Computed values

Formula  Case  Method  Remark  Result
amorphous SiO2 with 4.1 OH/nm²  band of the O-H stretch of hydrogen-bonded OH bonded to Si (one mode per cell) at the reacting site after the step O-H* + O-MoOCl3* → (O)2MoOCl2* + HCl (earlier: MoOCl4 binds at O-H and loses Cl as HCl), 1.5 nm² per periodic cell  rev-vdW-DF2  not checked against measurements; one small patch, and a learned potential made the glass; the product may have lower forms  infrared intensity (per cell, field normal to the surface) 13 km/mol
amorphous InGaZnO4 with 6.9 OH/nm²  band of the C-C stretch of CH3 bonded to C (mixed with the rock of CH3 bonded to C; the higher in wavenumber of 2 such; one mode per cell) at the reacting site after the step O-AlMe(OiPr)* + H2O → O-Al(OH)(OiPr)* + CH4 (earlier: AlMe2(OiPr) monomer binds at O-H and loses Me as CH4), 1.2 nm² per periodic cell  GGA-PBEsol  not checked against measurements; one small patch, and a learned potential made the glass; the product may have lower forms  infrared intensity (per cell, field normal to the surface) 0.5 km/mol
gallium(III) nitride  vacancy-manganese pair (V_{Ga}–Mn_{Ga}), charge -3, spin 2, about Cs symmetry, nucleus: N with 1 Mn at 1.83 Å and 2 Ga at 1.87 Å, 1.83 Å from the atom with the most spin  DD-PBE0 on HSE06 geometries  may be spin-contaminated  isotropic ¹⁴N hyperfine coupling a 0.00 MHz; axial ¹⁴N hyperfine coupling b (A∥ = a + 2b) -4.03 MHz; quadrupole coupling eQVzz/h of ¹⁴N -1.86 MHz; net spin on the atom (in its Voronoi cell) -0.195 electrons
β-Si3N4(0001) functionalized with NH2 at 6.0/nm² and NH at 6.0/nm²  band of the O-C stretch of CH3 bonded to O (2 modes per cell) at the reacting site after the step N-H* + Si(nPr)(OMe)3 → N-Si(nPr)(OMe)2* + MeOH, 1.5 nm² per periodic cell  GGA-PBEsol  the product may have lower forms  mean length of the stretching bonds 1.418 Å